{"compound": "B4 Ga3 O12 Tl1", "space_group": "P2/c, #13", "method": "r²SCAN+rVV10", "volume per atom [Å³ per atom]": 9.2}